Calculated properties

According to HSE03, tetragonal In₄SbAs₂P in P4̄2m has a computed band gap of 0.00 eV. At the PBE level, a (001)-oriented slab of BaAgO₂ (approximately 9 Å thick, indexed in the unit cell of the ordered structure) shows a computed band gap of 0.89 eV. At the RPBE level, a (100) slab of tetragonal BaFe₂PAs in I4mm (7.8-Å-thick slab) (remark: doubtful) shows a computed band gap of 0.00 eV. According to GW (G₀W₀@PBE), tetragonal Sr₂SeS in P4/mmm has a computed band gap of 3.69 eV.